First-principles data

[WC] NbSiAs, (100) film, about 10 Å thick, with tin in place of the outermost arsenic: mean density of states in a window of roughly ±0.2 eV centred on EF = 0.508 states/eV per atom
[PBEsol] L10 IrV (P4/mmm), (110) surface, 9.6 Å film: mean density of states in a window of roughly ±0.2 eV centred on EF = 1.144 states/eV per atom
[rev-vdW-DF2] HfMo(010) surface (Cmmm), film thickness 7.4 Å: mean density of states in a window of roughly ±0.2 eV centred on EF = 1.280 states/eV per atom
[r2SCAN+rVV10] NiAgCu2 (P21/m), (010) surface, 7.9 Å film (remark: doubtful): mean density of states in a window of roughly ±0.2 eV centred on EF = 0.489 states/eV per atom
[PBE] Mo(111) surface, film thickness 5.4 Å: mean density of states in a window of roughly ±0.2 eV centred on EF = 1.284 states/eV per atom
[PBE] Nb2WMo2(010) surface (Fmm2), film thickness 9.1 Å: mean density of states in a window of roughly ±0.2 eV centred on EF = 0.898 states/eV per atom
[r2SCAN] α-ZrSi(010) surface, film thickness 5.7 Å: mean density of states in a window of roughly ±0.2 eV centred on EF = 0.356 states/eV per atom
[LDA] CdO(001) surface (Fm-3m), film thickness 14.1 Å: mean density of states in a window of roughly ±0.2 eV centred on EF = 0.050 states/eV per atom
[WC] MoCo2B4, (001) film, about 12 Å thick, with ruthenium in place of the outermost cobalt: mean density of states in a window of roughly ±0.2 eV centred on EF = 0.341 states/eV per atom
[revPBE] Co2GaAs, (001) film, approximately 9 Å thick, indexed in the ordered unit cell, with Pt on the outermost Co sites (remark: doubtful): mean density of states in a window of roughly ±0.2 eV centred on EF = 0.647 states/eV per atom
[PBEsol] SrLaPd4As4(010) surface (C2/m), film thickness 4.3 Å: mean density of states in a window of roughly ±0.2 eV centred on EF = 0.399 states/eV per atom
[r2SCAN] TiTaGe2(010) surface (Amm2), film thickness 6.0 Å: mean density of states in a window of roughly ±0.2 eV centred on EF = 0.810 states/eV per atom